crystal	symmetry	case	functional	remark	result	observed
fcc Co	-	neutral hydrogen interstitial (H_i), calculated in a cell of 27 atoms	LAK	-	density of states within about 0.4 eV of the Fermi level 0.584 states/eV per atom; spin polarisation near the Fermi level -64.79 %; net spin moment of the cell 49.47 μB; largest spin moment on one atom 1.913 μB	-
AgSn2	Fm-3m	indium replacing tin (In_Sn), on 1 of 16 sublattice sites	PBEsol	doubtful	density of states within about 0.4 eV of the Fermi level 0.475 states/eV per atom	-
HfZrCN	P3m1	-	PBEsol	-	density of states within about 0.4 eV of the Fermi level 0.318 states/eV per atom	-
GaAlNSb	P222_1	-	optB86b-vdW	-	density of states within about 0.4 eV of the Fermi level 0.403 states/eV per atom	-
Ru5Ir	P-6m2	silver replacing ruthenium (Ag_Ru) (site 2 of 3), Ag doping level: 5%	PBEsol	-	density of states within about 0.4 eV of the Fermi level 0.912 states/eV per atom	-
ordered Hf0.25Zr0.75N	Pm-3m	-	PBEsol	-	density of states within about 0.4 eV of the Fermi level 0.317 states/eV per atom; shear modulus (Hill average) 165.0 GPa; Young's modulus (Hill average) 412.7 GPa; highest zone-centre vibration of the computed cell 512.8 cm⁻¹; energy of mixing from ZrN and HfN in the Fm-3m structure 2.157 meV/atom; Poisson's ratio (Hill average) 0.251	-
pyrite-type PdSe2	-	-	PBE	-	density of states within about 0.4 eV of the Fermi level 0.564 states/eV per atom	-
ZrTiSi4	F222	W substituting for Ti, 25% W	LDA	-	density of states within about 0.4 eV of the Fermi level 0.295 states/eV per atom	-
L12 Ti3Al	-	-	PBEsol	-	density of states within about 0.4 eV of the Fermi level 1.118 states/eV per atom	-
TaWMo	I4mm	neutral Mo-on-W antisite, 27-atom cell	r2SCAN	-	density of states within about 0.4 eV of the Fermi level 0.418 states/eV per atom	-
TaWS4	P-6m2	V substituting for Ta, 1 in 4	PBE+D3(BJ)	-	density of states within about 0.4 eV of the Fermi level 0.316 states/eV per atom; spin polarisation near the Fermi level -6.87 %; net spin moment of the cell 1.486 μB; largest spin moment on one atom 0.828 μB	-
Al4Hf3C6	R-3m	neutral oxygen interstitial (O_i), calculated in a cell of 52 atoms	PBEsol	-	density of states within about 0.4 eV of the Fermi level 0.140 states/eV per atom	-
Si8GeC7	Pm	-	PBEsol	-	density of states within about 0.4 eV of the Fermi level 0.105 states/eV per atom	-
Hf3ZrTi2N6	P-1	niobium replacing titanium (Nb_Ti), on 1 of 4 sublattice sites	r2SCAN	-	density of states within about 0.4 eV of the Fermi level 0.351 states/eV per atom	-
Ta3Nb4VN8	Cm	neutral vacancy on the niobium sublattice (v_Nb) (site 2 of 4), calculated in a cell of 32 atoms	r2SCAN	-	density of states within about 0.4 eV of the Fermi level 0.207 states/eV per atom	-
NaLiAu2Ge2	Imm2	-	PBEsol	-	density of states within about 0.4 eV of the Fermi level 0.267 states/eV per atom	-
PtFe	R-3m	-	PBE	-	density of states within about 0.4 eV of the Fermi level 0.919 states/eV per atom; spin polarisation near the Fermi level -56.55 %; largest spin moment on one atom 2.944 μB	PtFe (chemically ordered): ordered moment 2.8 μB (for Fe, neutron diffraction)
LiAg	R-3m	-	LDA	-	density of states within about 0.4 eV of the Fermi level 0.279 states/eV per atom	-
Fe4Mn2CoPt	P4/mmm	-	r2SCAN	-	density of states within about 0.4 eV of the Fermi level 0.712 states/eV per atom; spin polarisation near the Fermi level -59.92 %; largest spin moment on one atom 3.328 μB	-
1T-VS2	P-3m1	phosphorus replacing sulfur (P_S), on 1 of 18 sublattice sites	PBE+D3(BJ)	-	density of states within about 0.4 eV of the Fermi level 0.608 states/eV per atom	-
SnGe4Si	P3m1	phosphorus replacing tin (P_Sn), on 1 of 4 sublattice sites	PBEsol	doubtful	density of states within about 0.4 eV of the Fermi level 0.154 states/eV per atom	-
SiSn	R3m	As substituting for Sn (next to 4 Sn), 1 in 16	LDA	-	density of states within about 0.4 eV of the Fermi level 0.159 states/eV per atom	-
NiCuZn2	Pmmm	-2.4% (010) epitaxial strain, {001} in tetragonal indexing	r2SCAN	-	density of states within about 0.4 eV of the Fermi level 0.362 states/eV per atom	-
NbWS4	P-6m2	neutral Nb vacancy, 24-atom cell	PBE	-	density of states within about 0.4 eV of the Fermi level 0.277 states/eV per atom	-
ScNbCS	R3m	-	LDA	-	density of states within about 0.4 eV of the Fermi level 0.368 states/eV per atom	-
RuIr3Ni2Si3	P3m1	Ag substituting for Ir (next to 3 Ni, 1 Ru and 6 Si), 1 in 12	PBEsol	-	density of states within about 0.4 eV of the Fermi level 0.685 states/eV per atom	-
RuCuAl4	I422	neutral ruthenium-on-copper antisite defect (Ru_Cu), calculated in a cell of 24 atoms	vdW-DF-cx	-	density of states within about 0.4 eV of the Fermi level 0.488 states/eV per atom	-
Fe6Co5Ni	Pmmm	zinc replacing cobalt (Zn_Co) (site 3 of 3), Zn doping level: 10%	PBE	-	density of states within about 0.4 eV of the Fermi level 0.877 states/eV per atom; spin polarisation near the Fermi level -63.91 %; net spin moment of the cell 49.93 μB; largest spin moment on one atom 2.786 μB	-
LaRhAs	I41md	-	vdW-DF	-	density of states within about 0.4 eV of the Fermi level 0.583 states/eV per atom	-
fcc Pd	-	substitutional aluminum impurity (Al_Pd), on 1 of 27 sublattice sites	LDA (VWN)	-	density of states within about 0.4 eV of the Fermi level 1.520 states/eV per atom	-
FeB-type HfSi	Pnma	-	r2SCAN	-	density of states within about 0.4 eV of the Fermi level 0.254 states/eV per atom	-
Mg5In2	C2/m	Ga substituting for In (site 2 of 2), 12.5% Ga	LDA	-	density of states within about 0.4 eV of the Fermi level 0.343 states/eV per atom	-